Calculations on cubic C(110) on top of AgAlTe₂(110) with r²SCAN+rVV10 yield a shortest distance across of 2.02 Å.